compound & system & method & remark & result \\
\hline
a free-standing (110) film of 2 cation layers cut from tetragonal (P42/nmc) HfO2 & indexed on a 3.6 × 3.6 × 5.2 Å cell, in-plane lattice relaxed, with areas as cut, bare & r2SCAN+rVV10 & not checked against measurements; the film left that phase as it relaxed, and what it became depends on the search & excess energy per surface area (mean of both faces, relative to the crystal) 0.988 J/m²; energy relative to the bulk monoclinic (P21/c) phase 929.3 meV per cation; magnitude of the difference between its faces' vacuum levels 0.00 eV \\
substrate-free Hf0.5Zr0.5O2 film with a thickness of 16 cation layers, cut parallel to the (011) plane of the polar Pca21 crystal & polar axis c, Hf and Zr in alternate planes, bare & one-shot HSE06 on r2SCAN+rVV10 orbitals and geometries & not checked against measurements; unsure, as the film's gap is nearly or fully closed in r2SCAN+rVV10; includes the effect of the field from its faces' net charge; it may have no barrier to the lower form; only metastable & excess energy per surface area (mean of both faces, relative to the crystal) 1.869 J/m²; energy relative to the bulk monoclinic (P21/c) phase 339.4 meV per cation \\
substrate-free ZrO2 film with a thickness of 2 cation layers, cut parallel to the (001) plane of the polar Pca21 crystal & polar axis c, with 2 H2O taken up on each face per 27 Å² cell & r2SCAN+rVV10 & not checked against measurements; includes the effect of the field from its faces' net charge; it may have no barrier to the lower form; only metastable & excess energy per surface area (mean of both faces, relative to the crystal and free H2O at 0 K) -0.092 J/m²; energy relative to the bulk monoclinic (P21/c) phase and free H2O at 0 K -42.1 meV per cation; energy above the lowest structure found for this film 91 meV per cation \\
free-standing wurtzite (P6_3mc) ZnO(0001) slab with 6 cation layers & 2×2 cell, with 1 × (F⁻ added on the positive face and H⁺ added on the negative face) per 36 Å² cell & LDA on r2SCAN+rVV10 geometries & not checked against measurements; unsure, as the film's gap is nearly or fully closed in r2SCAN+rVV10; includes the effect of the field from its faces' net charge & excess energy per surface area (mean of both faces, relative to the crystal and free HF at 0 K) 0.882 J/m²; energy relative to the bulk wurtzite (P63mc) phase and free HF at 0 K 165.9 meV per cation \\